Within PBEsol, Cd2PbPtSr in I4mm (constrained to the SrMg2PtPb lattice) (remark: without LO-TO splitting) is found to have a highest zone-center phonon of 146 cm-1.
Fe2Li3Nb3OsSn3 in Imm2 was studied in HSE06, where its mean distance from Os to its 8 nearest neighbours equals 2.714 Å.
AsGa2In5Sb6 in R3m was studied in r2SCAN, where its lowest optical phonon at the zone centre (negative if imaginary) equals 22.05 cm⁻¹.
Ta4W in R-3m was studied in HSE06, where its lowest optical phonon at the zone centre (negative if imaginary) equals 128.0 cm⁻¹.
NaBi2TaO6 in R3 was studied in PBEsol, where its static dielectric constant equals 27.9.
Hf2ZrVN4 in Pmm2 was studied in r2SCAN, where its density of states within about 0.2 eV of the Fermi level equals 0.449 states/eV per atom.
Within r2SCAN, MnPb4 in Im-3m (remark: without LO-TO splitting) is found to have a highest zone-center phonon of 174 cm-1.
Within r2SCAN, GeNiSc in P63mc is found to have a formation energy of -0.81 eV/atom.
Within rMS-RPBEl, AgCd2InS2Se2 in Fmm2 is found to have a hole mass (harmonic mean over directions) of 0.328 m_e.
Ga2HfLaPd2 in P-3m1 was studied in HSE06, where its density of states within about 0.2 eV of the Fermi level equals 0.618 states/eV per atom.
Within LC-ωPBE+SOC, TlAsSe2 in R3m (on the lattice of TlAsTe2) is found to have a theoretical band gap of 4.67 eV.
IrSiZr in Pnma was studied in PBEsol, where its bulk modulus equals 219 GPa.
Within r2SCAN, KSScSe in P3m1 (remark: doubtful: the cell is unstable against strain in DFT) is found to have an elastic constant C11 of 77.96 GPa, an elastic constant C12 of 26.80 GPa, an elastic constant C13 of 22.42 GPa, an elastic constant C33 of 101.4 GPa and an elastic constant C44 of -26.07 GPa.
MoTa5 in P4/mmm was studied in MACE-MPA-0 (machine-learned potential), where its bulk modulus equals 219 GPa.
GaOSc3 in P63/mmc was studied in LDA, where its volume equals 15.6 Å³/atom.
Ag2GeMgTe4 in I-42m was studied in evGW@r2SCAN, where its theoretical band gap equals 1.04 eV.
Within rVV10, MoPtS2Te2 in P3m1 (remark: without LO-TO splitting) is found to have a highest zone-center phonon of 265 cm-1.
Sc3Zr in Cmmm was studied in PBEsol (remark: without LO-TO splitting), where its highest zone-center phonon equals 201 cm-1.
CsH5K4 in C2/m (-0.5% equibiaxial strain in (001)) was studied in LDA, where its energy relative to the unstrained cell equals 0.109 meV/atom and its mean in-plane stress, positive in tension equals -0.169 GPa.
RbLiCd3O4 in Cm (-0.5% uniaxial strain along [010]) was studied in HSE06, where its lattice constant a equals 12.03 Å, its lattice constant b equals 3.663 Å, its lattice constant c equals 8.727 Å, its density equals 5.846 g/cm³, its mean distance to the nearest neighbour equals 2.179 Å and its shortest distance from Li to its first shell of neighbours equals 1.975 Å.
Al3As6Ga2Sb in P3m1 was studied in PBEsol, where its lowest optical phonon at the zone centre (negative if imaginary) equals -30.36 cm⁻¹.
CsRbSe2 in Pmc21 was studied in PBEsol, where its hole mass (harmonic mean over directions) equals 0.763 m_e, its shear modulus (Hill average) equals 8.19 GPa, its Young's modulus (Hill average) equals 20.69 GPa, its Poisson's ratio (Hill average) equals 0.262 and its longitudinal speed of sound in a polycrystal equals 2.370 km/s.
Within LDA, CuO8PtRu2 in Immm is found to have a density of states within about 0.4 eV of the Fermi level of 0.644 states/eV per atom.
Within r2SCAN, BGa2NSb2 in Imm2 is found to have a density of states within about 0.2 eV of the Fermi level of 0.362 states/eV per atom.